DFT results

Task: estimate the r2SCAN+rVV10 result for the reaction Si-O + H2O → Si-OH + H-O of one molecule with one Si-O bond in borophosphosilicate glass with three B and two P to 14 Si (modelled as Si28B6P4O75) (at one 1.62 Å bond picked for a low transition state, with the attacked Si bonded to 4 O, and the leaving O to 2 Si at an angle of 133° to the bond, in the product) (remark: the glass is a bond-switching model).
Answer: Si–O distance for the scissile bond (attacked to departing atom) 3.29 angstrom, Si(attacked)–O(molecule) distance 1.62 angstrom, distance between the attacking molecule's oxygen and the transferring hydrogen 1.69 angstrom and O···H distance (leaving atom to transferred atom) 0.98 angstrom

Task: estimate the r2SCAN-D4//ωB97X-D3(BJ) result for the gas-phase electron-impact dissociative ionization e + RuF(OH) → RuF⁺ + OH + 2e (remark: not checked against measurements).
Answer: thermochemical reaction threshold ΔE(0 K) 12.43 eV

Task: estimate the r2SCAN on r2SCAN+rVV10 geometries result for a C atom (bonded to 3 H and N; one of 6 alike) of intact adsorbed ZrCp(NMe2)3 on uncovered (111) face of CoSi2 with a terminal silicon–cobalt–silicon trilayer (coverage 0.91 per nm²).
Answer: ground-state q_Bader(C) 0.31 e, QTAIM charge of C in the presence of the core hole, including the hole's charge -0.82 e, number of electrons gained by the adsorbate on core-hole formation from Bader analysis, which overestimates the charge transfer 0.54 and highest minus lowest initial-state C 1s core-level shift (CLS) among like atoms 0.18 eV

Q: What does PBEsol + harmonic transition-state theory on rescaled r2SCAN geometries and vibrations give for Cl hopping between interstitial positions in tungsten [Im-3m, No. 229] (under 1 bar each of HCl and H2, as if the solution stayed dilute and no compound formed) (remark: not checked against measurements)?
A: The common logarithm of the permeability coefficient in atoms per metre per second at 100 °C is -103.5, the common logarithm of the permeability coefficient in atoms per metre per second at 400 °C is -49.9 and the common logarithm of the permeability coefficient in atoms per metre per second at 800 °C is -25.0.